Computed values

phonons alone in PBEsol, at 300 K predicts that trigonal HK₃ (space group P-3m1) has an electron MFP at 300 K of 30.1 nm. r²SCAN, for the best-conducting or the mean polarisation predicts that O1-lithium titanium disulfide has a lowest plasmon energy (best-conducting or mean polarization) of 1.50 eV. r²SCAN, of the electrons alone, at long wavelengths predicts that AlSnF5 (space group Immm) has a refractive index n of 1.580 and a refractive index anisotropy (Δn) of 0.085. r2SCAN gives Cs2LiScF6 (space group Fm-3m) (remark: without LO-TO splitting) a top zone-centre optical mode of 459 cm-1. r²SCAN+U predicts that tetragonal GaLi₂O₄V (space group I-4m2) has a D_calc of 4.72 g/cm3. HSE06 predicts that monoclinic niobium oxydichloride (space group C2) has a calculated E_gap of 1.87 eV. a learned potential, which relaxed it where DFT didn't gives monoclinic CoKO₄Pb (space group P2/c) a MLFF-relaxed volume of 14.63 Å^3/atom, a formation energy (MLIP relaxation, no DFT) of -1.288 eV/atom and an energy above hull (E_hull) from relaxation with only a machine learning interatomic potential of 43 meV/atom. r2SCAN predicts that cubic S₂SnSr (space group Fd-3m) has a D_calc of 4.24 g/cm3, an energy above the convex hull of competing phases of 102 meV/atom and a cohesive energy of the solid of 4.12 eV/atom. r2SCAN gives cubic SSeZr (space group F-43m) a D_calc of 4.42 g/cm3 and a cohesive energy of the solid of 5.40 eV/atom. r2SCAN gives rhombohedral Ba₂LaO₆Sb (space group R-3) a formation energy of -2.86 eV/atom. PBEsol gives PbLa2SeS3 (space group Pnma) an atomic volume of 25.5 Å^3/atom. r2SCAN gives rhombohedral K₄Po₃ (space group R-3m) a r2SCAN electronic dielectric constant of 4.75.